Calculated properties

amorphous InGaZnO₄ generated with a cooling rate of 270 K/ps, O atom (neighbours Ga at 1.86 Å (which has 4 O), Ga at 2.10 Å (4 O), In at 2.16 Å (6 O), In at 2.23 Å (6 O); 2.35 Å from the defect) at interstitial H (charge -1; as H on metal; nearest metals Ga at 1.7 Å, Ga at 1.8 Å, Ga at 2.5 Å, In at 2.8 Å and Ga at 3.2 Å) | DFT (r2SCAN) (remark: such values missed their lab check; a learned potential made the glass; usually not the lowest form at this charge; includes a lasting rearrangement of the glass) | C_Q (e²qQ/h) of ¹⁷O: 1.70 MHz | η (EFG): 0.79